Computed values

ordered AlP0.2Sb0.2As0.6 [Cm, No. 8] was studied in WC, where its hole mass (harmonic mean over directions) equals 0.330 m_e and its energy of mixing from Al5PAs4 and Al5PSb4 in the Imm2 structure equals 12.62 meV/atom.
An aluminum dopant on an indium site (Al_{In}) in InLuO3 [Pnma, No. 62] (1-in-8 replacement) was studied in r2SCAN, where its lattice constant a equals 5.688 Å, its lattice constant b equals 8.049 Å, its lattice constant c equals 5.360 Å, its mean distance from the doped site to its 6 nearest neighbours equals 1.971 Å and its change in volume per atom equals -2.669 %.
BiTi2(100) surface [I4/mmm, No. 139] (film 4.1 angstroms in thickness) was studied in HSE06, where its density of states within about 0.2 eV of the Fermi level equals 1.067 states/eV per atom.
Within r²SCAN+D3(BJ), the (11-20) surface of Sr2AgO2Br [R-3m] (4.0 Å film) is found to have an electron affinity of 1.42 eV.